MgNi4P2 (P42/mnm)
functional: r²SCAN
theoretical VBM–CBM gap: 0.00 eV

Mg3WIr4 (P4/mmm)
functional: r²SCAN
theoretical VBM–CBM gap: 0.00 eV

HfNbSi (P4/nmm)
functional: r²SCAN
theoretical VBM–CBM gap: 0.00 eV

C18H24CuN2O16S2 (P-1)
functional: HSE06
theoretical VBM–CBM gap: 4.22 eV

KNiUTe3 (Cmcm)
functional: r2SCAN+rVV10
theoretical VBM–CBM gap: 0.00 eV

EuBi2O4Cl (P4/mmm)
functional: HSE06
theoretical VBM–CBM gap: 2.34 eV

Co3Ir (Pmmm)
functional: HSE06
theoretical VBM–CBM gap: 0.00 eV

RbPdH2 (Cmcm)
functional: HSE06
theoretical VBM–CBM gap: 0.00 eV

Ca2LaS3 (Immm)
functional: r²SCAN
theoretical VBM–CBM gap: 0.00 eV

K2LiGa3F12 (R-3m)
functional: HSE06
theoretical VBM–CBM gap: 7.77 eV

Al5S8 (F-43m)
functional: HSE06
theoretical VBM–CBM gap: 0.00 eV

Li2AlH5 (Cmcm)
functional: HSE06
theoretical VBM–CBM gap: 4.06 eV

Tl3Ni2CoF9 (P-3m1)
functional: HSE06
theoretical VBM–CBM gap: 4.54 eV

MgIn2SnAs4 (I-42m)
functional: HSE06
theoretical VBM–CBM gap: 0.92 eV

Ca3BiI3 (Pm-3m)
functional: r2SCAN+rVV10
theoretical VBM–CBM gap: 1.57 eV

MgMnO4 (C2221)
functional: HSE06
theoretical VBM–CBM gap: 1.43 eV